transition-state theory on r2SCAN+rVV10 run on hydroxylated α-cristobalite SiO2(101) (single silanols, 4.9 OH/nm²), reaction O-P(NMe2)2* + H2O → O-P(NMe2)(OH)* + HNMe2 (co-reactant's ligand exchange; following O-H* + P(NMe2)3 → O-P(NMe2)2* + HNMe2; the grafted P is bonded to one O of the surface), 1.63 nm² cell (remark: this method missed its lab check on barriers; a higher saddle may lie on the way; a lower path may exist) finished: log_10 r for barrier crossing from the gas phase (r in s⁻¹ per unoccupied site, p = 1 Torr, T = 100 °C) = -8.9, log_10 r for barrier crossing from the gas phase (r in s⁻¹ per unoccupied site, p = 1 Torr, T = 200 °C) = -6.4, log_10 r for barrier crossing from the gas phase (r in s⁻¹ per unoccupied site, p = 1 Torr, T = 300 °C) = -4.7, log_10 r for barrier crossing from the gas phase (r in s⁻¹ per unoccupied site, p = 1 Torr, T = 400 °C) = -3.5, log_10 k(100 °C) for barrier crossing by the adsorbed reactant (k in s⁻¹) = -8.2, log_10 k(200 °C) for barrier crossing by the adsorbed reactant (k in s⁻¹) = -3.6
transition-state theory on HSE06-D3(BJ)//r2SCAN+rVV10 with a ωB97M-V cluster correction run on (0001) face of beta-Si3N4 carrying 6.0 NH2 and 6.0 NH groups per square nanometer, etch step (*N)2(*NH)Si(CH3) + HCl(g) → (*N)2(*NH)SiCl + CH4(g) (HCl replacing CH3), 1.50 nm² cell (remark: r2SCAN+rVV10 missed its lab check on barriers; a higher saddle may lie on the way; the saddle may be that of another motion; this method's largest rise lies between other states) finished: common logarithm of the rate in s⁻¹ per empty site for crossing the barrier from the gas at 1 Torr and 250 °C = -7.2, common logarithm of the rate in s⁻¹ per empty site for crossing the barrier from the gas at 1 Torr and 600 °C = -2.7
transition-state theory on HSE06-D3(BJ)//r2SCAN+rVV10 run on otherwise H-passivated Ge(110) surface, reaction C2H4(g) → C2H4* (addition to dangling bonds; one C atom bonds to each site) at two top atoms that face each other across a trough (bare Ge and bare Ge), 1.36 nm² cell (remark: r2SCAN+rVV10 missed its lab check on barriers) finished: lg(r/s⁻¹) per free surface site, gas → TS, 1 Torr, 300 °C = 4.6, lg(r/s⁻¹) per free surface site, gas → TS, 1 Torr, 400 °C = 4.2, lg(r/s⁻¹) per free surface site, gas → TS, 1 Torr, 500 °C = 3.9, base-10 logarithm of the rate constant (s⁻¹) at 300 °C, with the adsorbed state as the initial state = 10.6, base-10 logarithm of the rate constant (s⁻¹) at 400 °C, with the adsorbed state as the initial state = 11.0, base-10 logarithm of the rate constant (s⁻¹) at 500 °C, with the adsorbed state as the initial state = 11.2
transition-state theory on HSE06-D3(BJ)//r2SCAN+rVV10 with a CCSD(T) cluster correction run on Si(100)-(2×1), with one Cl on each dimer atom, etch step (*Si)2(*SiCl)SiCl + H(g) → (*Si)(*SiCl)SiHCl + *Si• (H• breaking the Si-Si back bond), 1.18 nm² cell (remark: this method missed its lab check on barriers; semilocal DFT tends to lower or remove radicals' barriers; the saddle may be that of another motion) finished: log10 of the pseudo-first-order rate constant in s⁻¹ per free site, from the gas at 1 Torr and 25 °C = 4.8, log10 of the pseudo-first-order rate constant in s⁻¹ per free site, from the gas at 1 Torr and 250 °C = 5.0, log10 of the pseudo-first-order rate constant in s⁻¹ per free site, from the gas at 1 Torr and 600 °C = 5.2
transition-state theory on ωB97M-V//r2SCAN+rVV10 run on fluorine-passivated α-Al2O3(0001) with 15.3 fluorine atoms per nm², ligand transfer F* + SnCl4 → Cl* + SnFCl3, which hands Cl to a top Al atom (originally bonded to 3 O and 3 F), 1.37 nm² cell (remark: r2SCAN+rVV10 missed its lab check on barriers; a lower path may exist; a surface atom is also pulled from its site; the products lie above the transition state) finished: log10 of the pseudo-first-order rate constant in s⁻¹ per free site, from the gas at 1 Torr and 150 °C = -26.6, log10 of the pseudo-first-order rate constant in s⁻¹ per free site, from the gas at 1 Torr and 250 °C = -21.1, log10 of the pseudo-first-order rate constant in s⁻¹ per free site, from the gas at 1 Torr and 350 °C = -17.4, base-10 logarithm of the forward rate constant in s⁻¹ at 150 °C, with the adsorbed state as the initial state = -19.2, base-10 logarithm of the forward rate constant in s⁻¹ at 250 °C, with the adsorbed state as the initial state = -13.0, base-10 logarithm of the forward rate constant in s⁻¹ at 350 °C, with the adsorbed state as the initial state = -8.9